Calculated properties

When an In atom (neighbours O at 2.04, 2.08, 2.32, 2.38 and 2.52 Å; H at 1.87 Å; nearest metal In at 3.09 Å; 1.87 Å from the defect) at interstitial H (charge -1; as H on metal; nearest metals In at 1.9 Å, In at 1.9 Å, In at 2.3 Å, In at 3.0 Å and Zn at 3.6 Å) in amorphous In-Zn oxide (In:Zn = 5:1) is calculated with HSE06 on r2SCAN geometries (remark: such values missed their lab check, which had only other elements; a learned potential made the glass; usually not the lowest form at this charge), the ¹¹⁵In quadrupolar coupling constant C_Q is 293 MHz and the quadrupole asymmetry parameter η is 0.18.
When an In atom (bonded to 5 O at 2.07 to 2.28 Å) (the lower in coupling of 2 such) in amorphous In-Zn oxide (In:Zn = 1:2) (defect-free, quenched sample 6) is calculated with r2SCAN with semicore states (remark: such values missed their lab check, which had only other elements; a learned potential made the glass), the ¹¹⁵In quadrupolar coupling constant C_Q is -208 MHz.
When an In atom (bonded to 5 O; 2.58 Å from the defect) at interstitial H (charge -1; as a hydroxyl; nearest metals Zn at 2.3 Å, In at 2.6 Å, Ga at 2.8 Å, In at 2.9 Å and Zn at 3.0 Å) in a-In–Ga–Zn–O with cation ratio In:Ga:Zn = 5:1:3 is calculated with LAK on r2SCAN geometries (remark: such values missed their lab check, which had only other elements; a learned potential made the glass; it may ionize in a larger cell; metals trap two of the electrons, and in HSE06 such forms are almost never as stable as charge +1), the ¹¹⁵In quadrupolar coupling constant C_Q is -190 MHz.
When an In atom (bonded to 6 O; 2.71 Å from the defect) at interstitial H (charge -1; as a hydroxyl; nearest metals Ga at 2.4 Å, In at 2.5 Å, In at 2.7 Å, In at 2.7 Å and In at 2.8 Å) in amorphous In-Ga-O with In:Ga = 2:1 is calculated with r2SCAN (remark: such values missed their lab check, which had only other elements; a learned potential made the glass; metals trap two of the electrons, and in HSE06 such forms are almost never as stable as charge +1), the ¹¹⁵In quadrupolar coupling constant C_Q is -107 MHz and the quadrupole asymmetry parameter η is 0.63.
When an In atom (bonded to 6 O at 2.09 to 2.40 Å) (the higher in coupling of 2 such) in a-In–Ga–Zn–O with cation ratio In:Ga:Zn = 10:1:1 (defect-free quenched configuration #6) is calculated with r2SCAN with semicore states (remark: such values missed their lab check, which had only other elements; a learned potential made the glass), the ¹¹⁵In quadrupolar coupling constant C_Q is 281 MHz.
We ran LAK on r2SCAN geometries on an In atom (bonded to 5 O at 2.09 to 2.38 Å) in amorphous In-Zn-O with In:Zn = 1:1 (defect-free quenched configuration #7) (remark: such values missed their lab check, which had only other elements; a learned potential made the glass) and found that its ¹¹⁵In quadrupolar coupling constant C_Q is -192 MHz.
When an In atom (bonded to 4 O and 1 H; to 5 O without the defect; 2.04 Å from the defect) at an O vacancy holding two H (charge 0; as two H on metals; the missing O was bonded to 3 In; nearest metals In at 2.2 Å, In at 2.3 Å, In at 2.4 Å, In at 3.2 Å and In at 3.2 Å) in amorphous In2O3 is calculated with HSE06 on r2SCAN geometries (remark: such values missed their lab check, which had only other elements; a learned potential made the glass), the ¹¹⁵In quadrupolar coupling constant C_Q is -279 MHz.
When an In atom (bonded to 6 O; 3.93 Å from the defect) at interstitial H (charge -1; as a hydroxyl; nearest metals Ga at 2.5 Å, Zn at 2.5 Å, Zn at 2.6 Å, Ga at 2.7 Å and In at 2.9 Å) in a-In–Ga–Zn–O with cation ratio In:Ga:Zn = 1:3:2 is calculated with r2SCAN (remark: such values missed their lab check, which had only other elements; a learned potential made the glass; metals trap two of the electrons, and in HSE06 such forms are almost never as stable as charge +1; includes a lasting rearrangement of the glass), the ¹¹⁵In quadrupolar coupling constant C_Q is -76 MHz and the quadrupole asymmetry parameter η is 0.67.
We ran HSE06 on r2SCAN geometries on an In atom (bonded to 5 O; 3.26 Å from the defect) at an O vacancy (charge +2; the missing O was bonded to 1 In and 3 Zn; nearest metals Zn at 1.8 Å, Zn at 2.0 Å, In at 2.7 Å, Zn at 2.7 Å and In at 3.3 Å) in amorphous In-Zn-O with In:Zn = 2:1 (remark: such values missed their lab check, which had only other elements; a learned potential made the glass) and found that its ¹¹⁵In quadrupolar coupling constant C_Q is 275 MHz.
We ran HSE06 on r2SCAN geometries on an In atom (bonded to 5 O; 3.92 Å from the defect) at interstitial H (charge +1; as a hydroxyl; nearest metals Zn at 2.4 Å, Ga at 2.4 Å, In at 2.4 Å, Zn at 2.6 Å and In at 2.7 Å) in a-In–Ga–Zn–O with cation ratio In:Ga:Zn = 2:1:3 (remark: such values missed their lab check, which had only other elements; a learned potential made the glass; includes a lasting rearrangement of the glass) and found that its ¹¹⁵In quadrupolar coupling constant C_Q is -216 MHz.
When an In atom (bonded to 5 O; to 6 O without the defect; 2.52 Å from the defect) at an O vacancy holding one H (charge +1; as H on metal; the missing O was bonded to 2 In, 1 Ga and 1 Zn; nearest metals Ga at 1.6 Å, Zn at 2.1 Å, In at 2.4 Å, In at 2.5 Å and Ga at 3.2 Å) in amorphous In-Ga-Zn oxide (In:Ga:Zn = 4:1:1) is calculated with r2SCAN (remark: such values missed their lab check, which had only other elements; a learned potential made the glass), the ¹¹⁵In quadrupolar coupling constant C_Q is -134 MHz and the quadrupole asymmetry parameter η is 0.38.
We ran LAK on r2SCAN geometries on an In atom (bonded to 4 O; to 5 O without the defect; 2.43 Å from the defect) at an O vacancy (charge 0; the missing O was bonded to 4 In; nearest metals In at 1.8 Å, In at 2.1 Å, In at 2.4 Å, In at 2.6 Å and In at 3.8 Å) in amorphous In-Ga-Zn oxide (In:Ga:Zn = 3:1:1) (remark: such values missed their lab check, which had only other elements; a learned potential made the glass) and found that its ¹¹⁵In quadrupolar coupling constant C_Q is -317 MHz.
When an In atom (with a share of the trapped electrons; neighbours O at 2.12, 2.17, 2.19 and 2.29 Å; nearest metal In at 2.88 Å; 2.2 Å from the defect) at an O vacancy holding one H (charge -1; as H on metal; the missing O was bonded to 2 In and 1 Zn; nearest metals Zn at 1.9 Å, In at 2.1 Å, In at 2.2 Å, Zn at 2.6 Å and Zn at 2.9 Å) in amorphous In-Zn-O with In:Zn = 1:3 is calculated with LAK on r2SCAN geometries (remark: such values missed their lab check, which had only other elements; a learned potential made the glass; it may ionize in a larger cell; metals trap two of the electrons, and in HSE06 such forms are almost never as stable as charge +1), the ¹¹⁵In quadrupolar coupling constant C_Q is 178 MHz and the quadrupole asymmetry parameter η is 0.36.
When an In atom (bonded to 6 O; 3.52 Å from the defect) at an O vacancy with one H 3.9 Å away (charge -1; as H on metal; the missing O was bonded to 1 In, 2 Ga and 1 Zn; the metals nearest to the vacant site are Ga at 1.8 Å, In at 2.0 Å, In at 2.2 Å, Zn at 2.5 Å and In at 3.2 Å) in amorphous In-Ga-Zn oxide (In:Ga:Zn = 1:2:1) is calculated with HSE06 on r2SCAN geometries (remark: such values missed their lab check, which had only other elements; a learned potential made the glass; the structure isn't a minimum in HSE06; metals trap two of the electrons, and in HSE06 such forms are almost never as stable as charge +1), the ¹¹⁵In quadrupolar coupling constant C_Q is -436 MHz.
When an In atom (bonded to 5 O; 3.99 Å from the defect) at an O vacancy holding two H (charge 0; as two H on metals; the missing O was bonded to 4 Zn; nearest metals Zn at 1.9 Å, Zn at 1.9 Å, Zn at 1.9 Å, Zn at 2.2 Å and Ga at 3.5 Å) in amorphous In-Ga-Zn oxide (In:Ga:Zn = 5:1:6) is calculated with LAK on r2SCAN geometries (remark: such values missed their lab check, which had only other elements; a learned potential made the glass), the ¹¹⁵In quadrupolar coupling constant C_Q is 199 MHz.
When an In atom (bonded to 6 O; 3.87 Å from the defect) at an O vacancy (charge +2; the missing O was bonded to 1 In and 2 Ga; nearest metals Ga at 1.9 Å, Ga at 2.3 Å, In at 2.5 Å, In at 3.0 Å and Ga at 3.2 Å) in a-In–Ga–Zn–O with cation ratio In:Ga:Zn = 2:3:1 is calculated with HSE06 on r2SCAN geometries (remark: such values missed their lab check, which had only other elements; a learned potential made the glass), the ¹¹⁵In quadrupolar coupling constant C_Q is 64 MHz.
We ran r2SCAN on an In atom (bonded to 6 O; 3.81 Å from the defect) at an O vacancy (charge 0; the missing O was bonded to 2 In and 1 Ga; nearest metals In at 1.7 Å, In at 1.9 Å, Ga at 2.6 Å, Ga at 3.1 Å and Ga at 3.4 Å) in amorphous In-Ga-Zn oxide (In:Ga:Zn = 3:2:1) (remark: such values missed their lab check, which had only other elements; a learned potential made the glass) and found that its ¹¹⁵In quadrupolar coupling constant C_Q is -161 MHz and its quadrupole asymmetry parameter η is 0.30.
When an In atom (bonded to 6 O; to 7 O without the defect; 2.62 Å from the defect) at interstitial H (charge -1; as a hydroxyl; nearest metals Ga at 2.3 Å, Ga at 2.6 Å, In at 2.6 Å, Ga at 2.6 Å and In at 2.7 Å) in amorphous In-Ga-O with In:Ga = 1:1 is calculated with HSE06 on r2SCAN geometries (remark: such values missed their lab check, which had only other elements; a learned potential made the glass; metals trap two of the electrons, and in HSE06 such forms are almost never as stable as charge +1; includes a lasting rearrangement of the glass), the ¹¹⁵In quadrupolar coupling constant C_Q is -191 MHz.
When an In atom (bonded to 5 O; to 6 O without the defect; 2.23 Å from the defect) at an O vacancy (charge 0; the missing O was bonded to 3 In; nearest metals In at 1.6 Å, In at 2.2 Å, In at 2.6 Å, In at 2.8 Å and Ga at 3.0 Å) in amorphous In-Ga oxide (In:Ga = 3:1) is calculated with r2SCAN (remark: such values missed their lab check, which had only other elements; a learned potential made the glass), the ¹¹⁵In quadrupolar coupling constant C_Q is -104 MHz and the quadrupole asymmetry parameter η is 0.80.
We ran HSE06 on r2SCAN geometries on an In atom (bonded to 5 O; to 6 O without the defect; 2.56 Å from the defect) at an O vacancy holding one H (charge -1; as H on metal; the missing O was bonded to 2 In and 1 Zn; nearest metals In at 1.7 Å, Zn at 1.8 Å, In at 2.6 Å, Zn at 2.8 Å and In at 3.0 Å) in amorphous In-Zn oxide (In:Zn = 1:5) (remark: such values missed their lab check, which had only other elements; a learned potential made the glass; it may ionize in a larger cell; metals trap two of the electrons, and in HSE06 such forms are almost never as stable as charge +1) and found that its ¹¹⁵In quadrupolar coupling constant C_Q is 263 MHz.
We ran HSE06 on r2SCAN geometries on an In atom (with a share of the trapped electrons; neighbours O at 2.19, 2.20 and 2.46 Å; nearest metal In at 3.01 Å; 2.85 Å from the defect) at interstitial H (charge -1; as a hydroxyl; nearest metals Ga at 2.5 Å, Ga at 2.6 Å, In at 2.9 Å, In at 3.1 Å and Ga at 3.3 Å) in amorphous In-Ga oxide (In:Ga = 1:2) (remark: such values missed their lab check, which had only other elements; a learned potential made the glass; it may ionize in a larger cell; metals trap two of the electrons, and in HSE06 such forms are almost never as stable as charge +1) and found that its ¹¹⁵In quadrupolar coupling constant C_Q is 308 MHz and its quadrupole asymmetry parameter η is 0.27.
When an In atom (bonded to 5 O; 3.46 Å from the defect) at an O vacancy (charge 0; the missing O was bonded to 2 In and 1 Zn; nearest metals In at 1.8 Å, Zn at 2.0 Å, In at 2.1 Å, In at 3.5 Å and Ga at 3.5 Å) in a-In–Ga–Zn–O with cation ratio In:Ga:Zn = 4:2:3 is calculated with LAK on r2SCAN geometries (remark: such values missed their lab check, which had only other elements; a learned potential made the glass), the ¹¹⁵In quadrupolar coupling constant C_Q is 259 MHz.
When an In atom (with a share of the trapped electrons; neighbours O at 2.15, 2.18, 2.26, 2.28 and 2.41 Å; nearest metal In at 2.98 Å; 2.29 Å from the defect) at an O vacancy holding one H (charge -1; as H on metal; the missing O was bonded to 3 In and 1 Zn; nearest metals In at 1.8 Å, In at 2.2 Å, Zn at 2.2 Å, In at 2.3 Å and Zn at 3.7 Å) in a-In–Ga–Zn–O with cation ratio In:Ga:Zn = 2:1:2 is calculated with LAK on r2SCAN geometries (remark: such values missed their lab check, which had only other elements; a learned potential made the glass; it may ionize in a larger cell; metals trap two of the electrons, and in HSE06 such forms are almost never as stable as charge +1), the ¹¹⁵In quadrupolar coupling constant C_Q is 188 MHz and the quadrupole asymmetry parameter η is 0.27.
When an In atom (bonded to 5 O; 3.95 Å from the defect) at an O vacancy holding one H (charge -1; as H on metal; the missing O was bonded to 1 In, 1 Ga and 2 Zn; nearest metals Zn at 1.3 Å, Ga at 1.9 Å, Zn at 1.9 Å, In at 2.6 Å and Ga at 3.2 Å) in amorphous InGaZnO4 generated with a cooling rate of 3 K/ps is calculated with r2SCAN (remark: such values missed their lab check, which had only other elements; a learned potential made the glass; it may ionize in a larger cell; metals trap two of the electrons, and in HSE06 such forms are almost never as stable as charge +1; the sign means little, as η is near 1), the ¹¹⁵In quadrupolar coupling constant C_Q is 90 MHz and the quadrupole asymmetry parameter η is 0.99.